First-principles data

GGA-PBEsol run on SnIn2I4 (No. 12), at 0.5 GPa finished: density = 5.583 g cm⁻³, mean nearest-neighbor separation = 3.173 angstrom, smallest first-neighbour distance of iodine = 3.137 angstrom, distance from iodine to the furthest atom in its first coordination sphere = 3.871 angstrom, volume strain ε_V = -15.03 %
r²SCAN run on InRbO2 (No. 166) finished: density = 6.217 g cm⁻³, mean nearest-neighbor separation = 2.384 angstrom, unit cell dimension a = 3.346 angstrom, unit-cell parameter c = 19.20 angstrom, average Rb-site bond length (6 nearest neighbors) = 2.838 angstrom
r²SCAN run on Nb4CN (P-3m1) finished: density = 7.918 g cm⁻³, mean nearest-neighbor separation = 2.183 angstrom, unit cell dimension a = 3.134 angstrom, unit-cell parameter c = 9.806 angstrom, average Nb-site bond length (3 nearest neighbors) = 2.183 angstrom
r²SCAN run on SnLu2CaO6 (No. 146) finished: density = 7.457 g cm⁻³, mean nearest-neighbor separation = 2.126 angstrom, unit cell dimension a = 5.601 angstrom, unit-cell parameter c = 14.87 angstrom, average Lu-site bond length (6 nearest neighbors) = 2.244 angstrom